Simulation summary

Within PET-OMat-S (machine-learned potential), InB6N4P3 in Imm2 is found to have an elastic Debye temperature of 919.8 K. Within DFT (PBEsol), Li2CaGeSe4 in I-42m is found to have an elastic Debye temperature of 238.7 K. AsNi2GaO6 in R3 was studied in DFT (PBEsol), where its elastic Debye temperature equals 579.2 K. Within HSE06 hybrid DFT, InGaAl5P7 in R3m is found to have an elastic Debye temperature of 482.6 K. LiAgIn2Se4 in I-4 was studied in DFT (PBEsol), where its elastic Debye temperature equals 182.3 K. In3AlP3Sb in Pm was studied in PET-OMAD-S (machine-learned potential), where its elastic Debye temperature equals 268.3 K. BeHg2SSe2 in Cmc2_1 was studied in r2SCAN meta-GGA, where its elastic Debye temperature equals 211.1 K. MgCd2Sc6In3 in C2/m was studied in DFT (PBEsol), where its elastic Debye temperature equals 296.3 K. Within DFT (PBEsol), UIrSb in F-43m is found to have an elastic Debye temperature of 205.8 K. AgCu2Al in P4/mmm was studied in DFT (PBEsol), where its elastic Debye temperature equals 322.7 K. Cu3Ni3Cd2 in Pmmm was studied in DFT (PBEsol), where its elastic Debye temperature equals 355.2 K. Within DFT-LDA, ScAsO3 in R3m is found to have an elastic Debye temperature of 399.6 K. Within DFT (PBEsol), Ag3VS3Te in R3m is found to have an elastic Debye temperature of 175.4 K. BaHfNb2O8 in P-3m1 was studied in r2SCAN meta-GGA, where its elastic Debye temperature equals 287.4 K. Within DFT (PBEsol), Zr2Ag2Mg3Sn in Fmmm is found to have an elastic Debye temperature of 297.1 K. Within r2SCAN meta-GGA, LiCa2AlSe4 in I-4 is found to have an elastic Debye temperature of 179.4 K. Sr2CuPBi in P2_1/m was studied in DFT (PBEsol), where its elastic Debye temperature equals 177.0 K. ordered Sn0.5Ge0.5 in P6_3mc was studied in GFN1-xTB (tight binding), where its elastic Debye temperature equals 226.5 K. Within r2SCAN meta-GGA, AgNa4Cl5 in Immm is found to have an elastic Debye temperature of 273.9 K. CeNF in R-3m (using the ThNF cell parameters) was studied in DFT (PBEsol), where its elastic Debye temperature equals 344.7 K. AgGa2S3Br in Cm was studied in r2SCAN meta-GGA, where its elastic Debye temperature equals 231.8 K. Within PET-OMat-S (machine-learned potential), Ni2CuSn in Pmmn is found to have an elastic Debye temperature of 315.2 K. Sr2Nb2O7 in C2/m was studied in DFT (PBEsol), where its elastic Debye temperature equals 309.7 K. Nb7Ti in I4/mmm was studied in HSEsol, where its elastic Debye temperature equals 219.0 K. Ta2CrCo in P4/mmm was studied in DFT (PBEsol), where its elastic Debye temperature equals 319.4 K. Pt3Ag5 in P4/mmm was studied in DFT (PBEsol), where its elastic Debye temperature equals 245.5 K. FrCrSe2 in R-3m was studied in HSE06 hybrid DFT, where its elastic Debye temperature equals 229.2 K. Within PET-MAD-S 1.6 (machine-learned potential), In3GaAsSb3 in Pm is found to have an elastic Debye temperature of 215.5 K. Within DFT (PBEsol), Pd7Sn3 in C2/m is found to have an elastic Debye temperature of 259.2 K. Within r2SCAN meta-GGA, ordered Sn0.75Ge0.25O2 in C222 is found to have an elastic Debye temperature of 458.0 K. Within HSE06 hybrid DFT, orthorhombic CaTiO3 in Pnma is found to have an elastic Debye temperature of 791.6 K. Experiment gives it a Debye temperature of 750 K (calorimetric, from low-temperature heat capacity). Within WC, LaPt in P63/mmc is found to have an elastic Debye temperature of 171.8 K.